First-principles data

rMS-RPBEl gives Y on the Ca site (YCa) in rutile-type calcium dichloride (1-in-8 replacement) a total magnetic moment per cell of 0.999 Bohr magnetons and a maximum local spin moment of 0.634 Bohr magnetons.
DFT (r2SCAN) predicts that the MgLa2MnO6 (11-20) surface (space group R-3, no. 148) (8.2 Å thick film) has a surface formation energy of 1.3 J/m².